Simulation summary

rev-vdW-DF2 gives the reaction Zr(cyclo[CCHCHCHCH])Cl3* → ZrCl3* + cyclo[CCHCHCHCH]* on Si-terminated ZrSi2(021) (axes c < a < b) (remark: close to its periodic image, so may depend on the cell's size; DFT didn't follow the whole path) a r(Zr···C) of the scissile bond in the transition structure of 3.29 Å, a ν_imag of the transition state (magnitude, slab frozen) of 26 1/cm, a net adsorbate charge at the transition state from Bader analysis of -0.98 e and a ZPE correction to the forward barrier of 0.00 eV.